Calculated properties

| Compound | Theory | Calculated widest band gap in the vicinity of the Fermi level [eV] | Calculated HOMO-LUMO gap [eV] | Largest atomic spin magnetic moment [Bohr magnetons] |
|---|---|---|---|---|
| elpasolite CrNaRb<sub>2</sub>F<sub>6</sub> | r²SCAN0 | 7.573 | 7.573 | 2.599 |